compound & symmetry & case & method & result \\
\hline
Co1 Cr1 Ge1 & P63/mmc & Si_Ge, 1 in 12 & r²SCAN & a-axis length 4.042 Å; cell parameter along the c axis 5.294 Å; average of the 11 shortest interatomic distances from the doping site 2.549 Å; change in cell volume per atom -0.579 % \\
cubic pyrochlore calcium pyrotantalate & - & Ag_Ta, 1 in 8 & r²SCAN & a-axis length 10.42 Å; average of the 6 shortest interatomic distances from the doping site 2.027 Å; change in cell volume per atom -0.351 % \\
Ca1 O4 Ti2 & Cmcm & Pd_Ti, 1 in 12 & r²SCAN & a-axis length 3.059 Å; b lattice parameter 9.736 Å; cell parameter along the c axis 10.20 Å; average of the 6 shortest interatomic distances from the doping site 2.359 Å; change in cell volume per atom 1.622 % \\
Mn1 Rh1 Te1 & F-43m & - & GGA-PBEsol & a-axis length 6.060 Å; density 8.518 g/cm3; mean nearest-neighbour (NN) spacing 2.624 Å; shortest interatomic distance 2.624 Å \\
Ti2 W5 & R-3m & Ta_W (next to 6 Ti and 8 W), 20% Ta & r²SCAN & a-axis length 4.521 Å; cell parameter along the c axis 19.26 Å; average of the 14 shortest interatomic distances from the doping site 2.954 Å; change in cell volume per atom 2.474 % \\
BaSi2 & P6/mmm & Mg substituting for Si, 1 in 24 & r²SCAN & a-axis length 4.146 Å; average of the 3 shortest interatomic distances from the doping site 2.551 Å \\
Ba4IrO6 & R-3c & In substituting for Ir, 1 in 4 & r²SCAN & a-axis length 10.31 Å; cell parameter along the c axis 12.66 Å; average of the 6 shortest interatomic distances from the doping site 2.242 Å; change in cell volume per atom 1.518 % \\
Al1 In3 Y12 & P4/mmm & Zn_In (site 2 of 2), 1 in 6 & r²SCAN & a-axis length 4.833 Å; cell parameter along the c axis 19.32 Å; average of the 12 shortest interatomic distances from the doping site 3.404 Å; change in cell volume per atom -0.662 % \\
Hf3 S7 Te1 Zr1 & P3m1 & P_S (site 4 of 7), 1 in 28 & r2SCAN+D3(BJ) & a-axis length 3.670 Å; cell parameter along the c axis 23.92 Å; average of the 3 shortest interatomic distances from the doping site 2.558 Å; change in cell volume per atom -0.626 % \\
Ga5 In3 S2 Se6 & Pm & Si_Ga (site 4 of 5), 1 in 10 & r2SCAN+D3(BJ) & a-axis length 6.619 Å; b lattice parameter 3.845 Å; cell parameter along the c axis 16.14 Å; average of the 4 shortest interatomic distances from the doping site 2.319 Å; change in cell volume per atom -0.059 % \\
beta-trilithium tantalate & C2/c & Re_Ta, 1 in 4 & HSE & a-axis length 8.436 Å; b lattice parameter 8.442 Å; cell parameter along the c axis 9.311 Å; average of the 6 shortest interatomic distances from the doping site 1.975 Å; change in cell volume per atom -0.765 % \\
Ge2 Nb1 Si4 W2 & Fmm2 & Hf_Nb, 1 in 4 & r²SCAN & a-axis length 4.620 Å; b lattice parameter 4.621 Å; cell parameter along the c axis 24.31 Å; average of the 10 shortest interatomic distances from the doping site 2.752 Å; change in cell volume per atom 0.669 % \\